First-principles data

According to LAK on r²SCAN geometries, the 54 In atoms in amorphous indium-gallium oxide (3:1 In:Ga) (pristine structure from quench run 6) (remark: such values missed their lab check, which had only other elements; a learned potential made the glass) has an overall mean magnitude of the ¹¹⁵In NMR quadrupolar coupling C_Q of 201 MHz, a ¹¹⁵In QCC C_Q (mean magnitude over the 25 atoms with an oxygen coordination number of 5) of 233 MHz and a ¹¹⁵In QCC C_Q (mean magnitude over the 27 atoms with an oxygen coordination number of 6) of 166 MHz.

At the LAK on r²SCAN geometries level, In2O3 (amorphous) (pristine) (remark: such values missed their lab check, which had only other elements; a learned potential made the glass) shows a mean absolute ¹¹⁵In quadrupolar coupling constant C_Q averaged over 7 quenched samples of 195 MHz, an average absolute indium-115 quadrupole coupling constant C_Q (smallest of 7 quenched samples) of 189 MHz, an upper end of the range of mean ¹¹⁵In C_Q magnitudes across 7 quenched samples of 201 MHz and a 1σ scatter of the mean absolute C_Q = e²qQ/h of ¹¹⁵In over 7 quenched samples of 4 MHz.